LaMgSb2 in P4/nmm, no. 129, V(Mg)[0] defect, 32-atom supercell, referenced to the pure elements by r²SCAN → formation energy -0.52 eV
In2LaPd9 in P4/mmm, no. 123, La(In)[0] defect, 24-atom supercell, referenced to the pure elements by r²SCAN+SOC (remark: doubtful: it includes the strain energy of another functional's geometry) → formation energy -1.53 eV
CoIrLaP2 in I-4m2, no. 119, Ir(La)[0] defect, 25-atom supercell, referenced to the pure elements by GGA-PBEsol → formation energy 4.23 eV
Pd7Au6Sn3 in P4/mmm, neutral Sn vacancy (next to 4 Au and 8 Pd), 32-atom cell, from the pure elements by GGA-PBEsol → formation energy 2.24 eV
HfN8Nb5Ta2 in P1, no. 1, V(N)[0] defect (site 2 of 8), 32-atom supercell, referenced to the pure elements by GGA-PBEsol (remark: doubtful: it relaxed to a cell whose proportions differ from the given one's by over 8%) → formation energy 3.00 eV
InGa3Al4As8 in Pm, neutral As-on-Ga antisite (site 2 of 3), 32-atom cell, from the pure elements by PET-OMat-S (machine-learned potential) → formation energy 1.71 eV
O6PbSc2Zr in R3, no. 146, Zr(Sc)[0] defect (site 1 of 2), 70-atom supercell, referenced to the pure elements by HSE → formation energy 1.62 eV
Mo14TaW in P4/mmm, no. 123, Ta(Mo)[0] defect (site 5 of 5), 32-atom supercell, referenced to the pure elements by HSE (remark: doubtful: it includes the strain energy of another functional's geometry) → formation energy -0.52 eV
MgCd2Zn3Te6 in Pmm2, neutral Cd-on-Te antisite (site 3 of 6), 24-atom cell, from the pure elements by PET-OMat-S (machine-learned potential) → formation energy 2.92 eV
Al6CoRh2Ru3 in Cmmm, no. 65, V(Ru)[0] defect (site 2 of 2), 36-atom supercell, referenced to the pure elements by SG4 (remark: doubtful: it includes the strain energy of another functional's geometry) → formation energy 1.97 eV
Hf2WSi3C6 in P3m1, neutral C-on-Si antisite (site 1 of 3), 36-atom cell, from the pure elements by PET-OMAD-S (machine-learned potential) → formation energy 4.43 eV
CoIr3 in Pmmm, no. 47, V(Ir)[0] defect (next to 4 Co and 8 Ir), 32-atom supercell, Ir-rich conditions by MACE-MPA-0 (machine-learned potential) → formation energy 2.07 eV
Mo3S6Se2V in Pm, no. 6, Se(S)[0] defect (site 2 of 6), 24-atom supercell, referenced to the pure elements by DFT-LDA (remark: doubtful: it includes the strain energy of another functional's geometry) → formation energy 0.61 eV
Ge3Sn2Te5 in Cm, no. 8, Te(i)[0] defect, 40-atom supercell, referenced to the pure elements by HSE (remark: doubtful: it includes the strain energy of another functional's geometry) → formation energy 2.46 eV
Pd2PtTe6 in P-3m1, no. 164, V(Pt)[0] defect, 36-atom supercell, referenced to the pure elements by HSE (remark: doubtful: it includes the strain energy of another functional's geometry) → formation energy 2.36 eV
CuMgZr4 in P4/mmm, no. 123, Zr(Cu)[0] defect, 24-atom supercell, referenced to the pure elements by r²SCAN+SOC → formation energy 1.80 eV
Al3GaIn3P7 in Imm2, no. 44, Li(i)[0] defect, 28-atom supercell, referenced to the pure elements by HSE (remark: doubtful: it includes the strain energy of another functional's geometry) → formation energy 0.68 eV
Al7As4GaSb4 in R3m, no. 160, V(As)[0] defect (site 1 of 4), 48-atom supercell, referenced to the pure elements by r²SCAN → formation energy 4.56 eV
C2Si7Sn in Cm, no. 8, V(Si)[0] defect (site 4 of 7), 30-atom supercell, referenced to the pure elements by PET-OMat-S (machine-learned potential) → formation energy 3.37 eV
CuOY3 in Cmcm, no. 63, Y(Cu)[0] defect, 30-atom supercell, referenced to the pure elements by DFT-LDA (remark: doubtful: it includes the strain energy of another functional's geometry) → formation energy 1.54 eV
BFeIr in Fdd2, no. 43, V(B)[0] defect, 24-atom supercell, referenced to the pure elements by r²SCAN+rVV10 (remark: doubtful: it includes the strain energy of another functional's geometry) → formation energy 1.60 eV
NbS7SeW3 in P3m1, no. 156, V(W)[0] defect (site 1 of 3), 36-atom supercell, referenced to the pure elements by PET-MAD-S 1.6 (machine-learned potential) (remark: doubtful: it includes the strain energy of another functional's geometry) → formation energy 4.69 eV
NTi4 in Cmmm, no. 65, V(Ti)[0] defect (15-fold site), 30-atom supercell, Ti-rich conditions by MACE-MPA-0 (machine-learned potential) → formation energy 3.19 eV
Sn5STe4 in C2/m, neutral Sn vacancy (site 2 of 3), 30-atom cell, from the pure elements by HSE (remark: doubtful: it includes the strain energy of another functional's geometry) → formation energy 0.61 eV